Computed values

HSE06 ΔSCF on r2SCAN geometries gives a metal with a share of the trapped electrons at interstitial H (charge -1; with two electrons trapped on metals) in amorphous In-Zn oxide (In:Zn = 2:1) (remark: not checked against measurements; a learned potential made the glass; most sites may ionize in a larger cell; some sites aren't minima in HSE06; most sites include a lasting rearrangement of the glass; most sites are probably less stable than at charge +1) an In 3d binding energy shift scatter (1σ, 13 sites where the selected atom is In) of 0.24 eV.
HSE06 on r2SCAN geometries predicts that an O atom (bonded to 2 Ga and 2 Zn; 2.84 Å from the defect) at interstitial H (charge +1; as a hydroxyl; nearest metals Zn at 2.4 Å, In at 2.5 Å, In at 2.8 Å, Ga at 2.9 Å and Zn at 2.9 Å) in a-In–Ga–Zn–O with cation ratio In:Ga:Zn = 1:3:2 (remark: such values missed their lab check; a learned potential made the glass; the sign means little, as η is near 1) has a ¹⁷O quadrupole coupling constant (C_Q) of 2.41 MHz.
DFT (PBEsol) predicts that wurtzite-structure Al0.75Sc0.25N with 16.7% of its cation sites occupied by La ((0001)-oriented film at 0% biaxial strain, single Al28Sc12La8N48 special quasirandom structure) (remark: the same calculation in r2SCAN+rVV10 missed its lab check) has a thickness-extensional coupling factor squared, k_t² of 13.7 %.
HSE06 on r2SCAN geometries gives an O atom (of a hydroxyl; neighbours Ga at 1.85 Å (which has 4 O), In at 2.13 Å (5 O); H at 0.999 Å; 1.0 Å from the defect) at interstitial H (charge -1; as a hydroxyl; nearest metals Ga at 2.5 Å, Ga at 2.6 Å, Ga at 2.6 Å, In at 2.7 Å and Ga at 3.4 Å) in a-In–Ga–Zn–O with cation ratio In:Ga:Zn = 1:2:1 (remark: such values missed their lab check; a learned potential made the glass; metals trap two of the electrons, and in HSE06 such forms are almost never as stable as charge +1; includes a lasting rearrangement of the glass; the sign means little, as η is near 1) a ¹⁷O quadrupole coupling constant (C_Q) of 5.33 MHz and an EFG asymmetry parameter η of 0.81.
rev-vdW-DF2//r2SCAN+rVV10 predicts that the etch step (*Ge)2(*GeH)GeH + CF2(g) → (*Ge)2GeH-CF2-*GeH (CF2 inserting into the Ge-Ge dimer bond) on H-terminated Ge(100)-(2×1) (one H per dimer atom) (in-plane cell area of 1.28 nm²) (remark: not checked against measurements) has a ΔE_ads prior to reaction (< 0 when bound) of -0.16 eV and an E(product) − E(separated reactants) of -2.01 eV.
transition-state theory on r2SCAN+rVV10 gives a single Mo adatom on Ta(110) with Ru in a quarter of its top layer (remark: not checked against measurements; a lower route may have been missed; a lower site may have been missed; the added element's arrangement is assumed) a surface-diffusion hop rate per path, lowest-barrier direction, 25 °C of 1.5e-10 s⁻¹, a surface-diffusion hop rate per path, lowest-barrier direction, 100 °C of 5.3e-06 s⁻¹, a surface-diffusion hop rate per path, lowest-barrier direction, 250 °C of 0.79 s⁻¹ and a surface-diffusion hop rate per path, lowest-barrier direction, 400 °C of 590 s⁻¹.
r2SCAN-D4/SMD//B3LYP-D4 predicts that the reaction Si(GeH3)(SiH3)2-H + F⁻ (Si-H cleavage, aqueous, SiGe cluster model) (associative attack at 1 molar etchant, with 3 more water molecules included explicitly) (remark: this method missed its lab check) has a Gibbs free energy barrier at 25 °C (largest rise from the reactants or any preceding minimum) of 114.8 kJ mol⁻¹ and a log10 of the Eyring rate constant per bond (s⁻¹) at 25 °C and 1 M etchant of -7.3.
CCSD(T)//PBE0-D3(BJ) predicts that the gas-phase reaction Ru(allyl)2(CO)2 + NH3 → Ru(allyl)(NH2)(CO)2 + propene (remark: not checked against measurements; the saddle lies below the separated products; the barrier from the reactants' complex may be much higher) has a HTS − ΣH(separated reactants) at 298 K, one step of 76.8 kJ mol⁻¹.
HSE06 hybrid DFT predicts that H at an interstitial site next to Al substituting for Si in α-quartz SiO2 in P3221 (charge -1, spin 1/2, about C1 symmetry, nucleus: Si with 4 O at 1.57 to 1.63 Å, 3.52 Å from the atom with the most spin) (remark: this charge is never the stable one; the isotropic part lacks core polarization) has a ²⁹Si A-tensor principal component of least magnitude of -5.28 MHz, a median-magnitude eigenvalue of A(²⁹Si) of -5.90 MHz and a largest-magnitude principal value of the ²⁹Si hyperfine tensor of -7.74 MHz.
r2SCAN-D4//ωB97X-D3(BJ) predicts that the dissociative attachment process e + SiCl3Br → Br + SiCl3⁻ in the gas phase (remark: not checked against measurements) has a 0 K thermochemical limit for the reaction of 1.12 eV.
r2SCAN+rVV10 predicts that W_4 cluster adsorbed on Ir(111) (energetically best mounded or standing shape) has a minimum intra-cluster W-W bond length of 2.46 Å, a nearest-neighbour distance to surface Ir of 2.47 Å, a Bader charge transfer from the cluster to the support (positive when the cluster loses electrons) of 2.13 e, a net spin magnetisation of the cluster by Hirshfeld partitioning of 0.0 μ_B and an adhesion energy of the cluster to the support, without cluster relaxation energy (positive = attractive) of 15.54 eV.
r2SCAN meta-GGA gives As on Ge's site in GeSi3 in P-4m2 (an ordered alloy) (remark: may be far off, from a poor partition) a Bader charge on As for defect charge state q = +1 of -1.20 e and a Bader charge on As for defect charge state q = 0 of -1.08 e.
r2SCAN (VASP) predicts that P-site Bi at the (111) ISF in cubic gallium phosphide GaP in F-43m (defect charge 0, its bulk site taken as zero) (remark: not checked against measurements) has an E_site (hexagonal stacking, 0.4 Å from the fault midplane toward the anion face) of -0.055 eV, an E_site at d = 2.8 Å from the fault center (cation-face side, hexagonal layer) of -0.044 eV, a relative energy of the site in a cubic-stacked layer 3.6 Å from the fault centre towards the anion-terminated face of -0.009 eV, a site energy at 5.9 Å from the fault center toward the cation face (cubic stacking) of 0.000 eV and a relative energy of the site in a cubic-stacked layer 9.9 Å from the fault centre towards the anion-terminated face of 0.000 eV.
PBEsol + Boltzmann transport with a constant mean free path predicts that tetragonal Al-Ca compound Al4Ca in I4/mmm (cell and coordinates from the r²SCAN meta-GGA) (remark: not checked against measurements) has a transverse orbital magnetoresistance Δρ/ρ at Bλ = 100 T nm (averaged over three axes) of 4.1 %, a transverse orbital magnetoresistance Δρ/ρ at Bλ = 1000 T nm (averaged over three axes) of 90 %, a longitudinal orbital MR (three-axis average, field × mean free path = 100 T nm) of 2.3 % and a longitudinal orbital MR (three-axis average, field × mean free path = 1000 T nm) of 30 %.
RPBE//rev-vdW-DF2 predicts that C2H5* dissociation into CH3CH* and H* on the Si-terminated C49-TiSi2(021) surface (a < c < b) has an Ea from the adsorbed reactant of 1.05 eV.
PBE0-D3(BJ)/SMD//B3LYP-D4 gives the Si–N scission of a water-solvated silicon nitride cluster (Si(NHSiH3)2(OH)-NHSiH3) by H3PO4 in combination with the H3O⁺ cation (3 additional explicit water molecules, 1 M preassociated etchant, associative pathway) (remark: this method missed its lab check) a Gibbs free energy of TS3 (Si-N bond cleavage) relative to the separated reactants at 25 °C of 2.4 kJ mol⁻¹ and a Gibbs free energy of the product complex relative to the separated reactants at 25 °C of -41.2 kJ mol⁻¹.